Simulation summary

Bi2 Lu1 O8 Y1 [P-1, #2], superlattice period 2 + 2 by hybrid DFT (HSE06) (remark: doubtful: the cell may not be fully relaxed) -> hole effective mass (harmonic mean over directions) 3.823 m_e
Al1 Ga2 In1 S2 Se2 [P3m1, #156], superlattice period 1 + 1 by MGGAC -> hole effective mass (harmonic mean over directions) 0.635 m_e
Ga1 In1 P2 [P-421m, #113], superlattice period 2 + 2 by DFT-PBEsol -> hole effective mass (harmonic mean over directions) 0.458 m_e
Cd1 Cs1 Mg1 Rb1 Sb2 [Pmm2, #25], superlattice period 1 + 1 by DFT-PBEsol (remark: doubtful: the gap is so narrow that the bands may be inverted) -> hole effective mass (harmonic mean over directions) 0.362 m_e
P1 S2 Te1 [P1, #1] by DFT-PBEsol -> hole effective mass (harmonic mean over directions) 1.297 m_e
N2 Sr1 Zr1 [R-3m, #166] by hybrid DFT (HSE06) -> hole effective mass (harmonic mean over directions) 0.404 m_e
Br1 Cl1 I1 La1 [Pm, #6], superlattice period 1 + 1 by DFT (r2SCAN) -> hole effective mass (harmonic mean over directions) 1.207 m_e
Ba2 Cu1 Li1 O4 [P4/mmm, #123] by BEEF-vdW (remark: doubtful) -> hole effective mass (harmonic mean over directions) 1.199 m_e
Li1 Sb1 Sr1 Te3 [P21/m, #11] by DFT (r2SCAN) (remark: doubtful) -> hole effective mass (harmonic mean over directions) 0.586 m_e
O2 Pb1 Sn1 [Pmn21, #31], superlattice period 2 + 2 by hybrid DFT (HSE06) (remark: doubtful) -> hole effective mass (harmonic mean over directions) 1.087 m_e
wurtzite gallium(III) phosphide by DFT (r2SCAN) -> hole effective mass (harmonic mean over directions) 0.284 m_e; vs experiment: GaP (zincblende, F-43m): hole mass 0.5 m_e (300 K)
Na2 S1 Se1 Sr1 [P3m1, #156], superlattice period 1 + 1 by DFT (r2SCAN) (remark: doubtful) -> hole effective mass (harmonic mean over directions) 0.933 m_e
As1 Gd2 O8 V1 [I-4m2, #119], superlattice period 1 + 1 by DFT-PBEsol (remark: doubtful) -> hole effective mass (harmonic mean over directions) 2.443 m_e
Ag4SiGeS2Te4 [Cm], 1 + 1 superlattice by MS-B86bl (remark: doubtful: the gap is so narrow that the bands may be inverted) -> hole effective mass (harmonic mean over directions) 0.723 m_e
As1 Ga2 P1 [Pca21, #29], superlattice period 2 + 2 by hybrid DFT (HSE06) -> hole effective mass (harmonic mean over directions) 0.225 m_e
As1 Mg1 P1 Si1 [P-4, #81], superlattice period 2 + 2 by SCAN+rVV10 -> hole effective mass (harmonic mean over directions) 0.321 m_e